DFT results

Q: What does r2SCAN+rVV10 give for a random alloy of CdSn0.1Si0.9P2 in I-42d?
A: The energy of formation is -0.26 eV per atom.

Q: What does r2SCAN+rVV10 give for ZnTe in Cmcm?
A: The energy of formation is -0.26 eV per atom.
When ZnTe (F-43m) is measured, the formation enthalpy is -117.57 kJ/mol.

Task: estimate the r2SCAN+rVV10 result for a random alloy of Ge0.933Cd0.067Te in R3m (remark: The semilocal gap was 0.08 eV narrower at other k-points than at the end members' valleys, so the gap is too wide by about that).
Answer: energy of formation -0.07 eV per atom

Q: What does r²SCAN give for the random-alloy phase of Y0.25Bi0.75F3 in Pnma?
A: The energy of formation is -3.08 eV per atom.

Task: estimate the r²SCAN result for the random-alloy phase of CuW0.875Mo0.125O4 in P-1.
Answer: energy of formation -1.78 eV per atom

Q: What does r²SCAN give for the random-alloy phase of Mn0.233Ga0.767Ni in Pm-3m?
A: The energy of formation is -0.36 eV per atom.

Q: What does r2SCAN+U give for the random-alloy phase of LaV0.25Pd0.75O3 in P21/c (remark: The cell didn't keep the structure that is given, since it was strained by 6%, so its values are those of a distorted form)?
A: The energy of formation is -2.51 eV per atom.

Task: estimate the r2SCAN+U result for the random-alloy phase of Ni1.5Zn1.5V2O8 in Cmce.
Answer: energy of formation -1.99 eV per atom